DFT results

* α-cristobalite SiO2(101) with 4.9 single silanols per nm², C atom (in C5HCuF6O2; bonded to O and 2 C; one of 2 alike) of the adsorbed product of the step O-H* + Cu(hfac)2 → O-Cu(hfac)* + Hhfac, coverage 0.61 per nm²: r²SCAN+rVV10 (remark: the product may have lower forms) d(C–O) 1.26 Å, shortest C–C bond length 1.39 Å, longest C-C bond distance 1.54 Å, height z (z = 0 at the top heavy atom of the adsorbate-free surface) 3.0 Å
* a-InGaZnO (In:Ga:Zn = 1:3:2), Ga atom (bonded to 4 O; 2.60 Å from the defect) at an O vacancy (charge +2; the missing O was bonded to 2 Ga and 1 Zn; nearest metals Ga at 1.9 Å, Zn at 2.6 Å, Ga at 2.6 Å, Ga at 3.3 Å and Zn at 3.4 Å): LAK on r²SCAN geometries (remark: such values missed their lab check; a learned potential made the glass) ⁷¹Ga C_Q 37.5 MHz